DFT results

Compound, Case, Method, Remark, Result
alpha-Al2O3, "complex formed by a silicon-on-aluminum substitution and a calcium-on-aluminum substitution (Si_Al–Ca_Al), global-minimum configuration found for each charge state", DD-r²SCAN, the supercell may bias an open shell's anisotropy; not checked against measurements, "algebraically smallest eigenvalue of P_ij, the elastic dipole tensor, in the +1 charge state with E_F at the valence-band edge (positive if the crystal expands) 11.5 eV; elastic dipole tensor, middle principal component, q = +1, E_F at VBM, positive if the defect expands the lattice 15.9 eV; P_max(q = +1, E_F = E_VBM), largest eigenvalue of the elastic dipole tensor (positive = expansion) 19.6 eV"
gas-phase dissociative ionization e⁻ + NbF4(NHtBu) → NbF4 + NHtBu⁺ (rearranged) + 2 e⁻, -, B2GP-PLYP-D3(BJ)//ωB97X-D3(BJ), not checked against measurements, thermochemical threshold at 0 K 8.39 eV
amorphous In-Ga-Zn oxide (In:Ga:Zn = 1:3:2), "O atom (bonded to 1 In, 2 Ga and 1 Zn; 2.69 Å from the defect) at an O vacancy holding two H (charge +2; as one H on metal and a hydroxyl; the missing O was bonded to 1 Ga and 3 Zn; nearest metals Zn at 1.8 Å, Zn at 1.9 Å, Ga at 2.2 Å, Zn at 2.9 Å and Ga at 3.3 Å)", r²SCAN, "such values missed their lab check; a learned potential made the glass; the sign means little, as η is near 1", ¹⁷O quadrupole coupling C_Q (eQV_zz/h) -2.54 MHz; quadrupole asymmetry parameter η 0.99
the aqueous cleavage of the Si-Si bond of Si(OH)3-SiH(SiH3)2 (a cluster model of silicon) by OH⁻, "3 further explicit waters, etchant at 1 mol/L, associative path", LC-ωPBE-D3(BJ)/SMD//B3LYP-D4, "this method missed its lab check; in ωB97M-V/SMD it lies below a neighboring minimum, so is no barrier from that side", "ΔG_TS2 (Si-Si breaking, T = 25 °C, relative to the free reactants) 25.9 kJ mol⁻¹"